r2SCAN+rVV10, without spin-orbit coupling, averaged at 300 K, over all directions gives clinosafflorite (cobalt diarsenide) a mean hole mass of 0.56 mₑ. r2SCAN+rVV10, without spin-orbit coupling, averaged at 300 K, over all directions predicts that lithium azide (No. 12) has a mean hole mass of 1.95 mₑ. r2SCAN+rVV10, without spin-orbit coupling, averaged at 300 K, over all directions gives ordered AgAlSe0.5S1.5 (No. 5) a mean hole mass of 1.79 mₑ. r2SCAN, averaged at 300 K, over all directions gives ilmenite cadmium metatitanate a mean hole mass of 2.07 mₑ. a calculation of effective masses (r2SCAN on HSE06's structure, without spin-orbit coupling) gives ordered Ag2Ge0.875Si0.125O3 (No. 1) a mean hole mass of 2.62 mₑ, a hole mass in the lightest direction of 2.12 mₑ, a hole mass in the heaviest direction of 4.67 mₑ, a density-of-states mass of the holes of 3.51 mₑ, a holes' distance to the next band at their edge of 0.16 eV and a holes' least distance to the next band, among the states near their edge of 0.01 eV. r2SCAN+rVV10, without spin-orbit coupling, averaged at 300 K, over all directions gives InPS4 (I-4) a mean hole mass of 0.98 mₑ. r2SCAN+rVV10, averaged at 300 K gives Nd5As2O10Cl (No. 12) a mean hole mass of 4.18 mₑ. r2SCAN+rVV10, averaged at 300 K predicts that CsAlO2 (Fd-3m) has a mean hole mass of 1.95 mₑ. r2SCAN, averaged at 300 K, over all directions predicts that cadmium germanium nitride (No. 33) has a mean hole mass of 1.50 mₑ. r2SCAN+rVV10, without spin-orbit coupling, averaged at 300 K, over all directions predicts that Tl2PbBe2F8 (R-3m) has a mean hole mass of 4.47 mₑ. r2SCAN+rVV10, without spin-orbit coupling, averaged at 300 K, over all directions gives zinc-blende magnesium selenide a mean hole mass of 1.29 mₑ. r2SCAN+rVV10, without spin-orbit coupling, averaged at 300 K, over all directions predicts that HgTl2SiSe4 (No. 121) has a mean hole mass of 0.75 mₑ. r2SCAN+rVV10, without spin-orbit coupling, averaged at 300 K, over all directions predicts that luzonite Ga0.75Al0.25As (No. 215) has a mean hole mass of 0.40 mₑ. r2SCAN+rVV10, averaged at 300 K predicts that cesium tetraperoxotungstate(VI) (No. 14) has a mean hole mass of 33.88 mₑ. r2SCAN, averaged at 300 K, over all directions gives SnSr2S4 (No. 40) a mean hole mass of 2.25 mₑ. r2SCAN, averaged at 300 K, over all directions predicts that Mg2CdZnS4 (I-42m) has a mean hole mass of 1.16 mₑ.